Calculated properties

1. interstitial O near the interface of amorphous Al2O3 on amorphous In3GaZn2O8, 2.9 Å into the amorphous Al2O3 from interface 2, bonded to 2 Al + 1 In at charge +2, bonded to 2 Al + 1 Zn at charge -2: HSE06 (remark: one site in one model; its depth differs with its charge; this method missed its lab check) isotropic O-17 hyperfine coupling of the atom with the most spin (charge state -1) -34.1 MHz